[PBE0-D3(BJ)] the gas-phase reaction NI3 → NI2 + I: reactant N-I distance to the leaving group = 2.088 Å, summed Wiberg-Mayer bond order to the departing ligand = 0.94, relaxed force constant of the bond that breaks = 184 N/m, Bader charge of the leaving ligand in the reactant = 0.30 e, non-ZPE-corrected dissociation energy to fragments in their unrelaxed geometries = 118 kJ mol⁻¹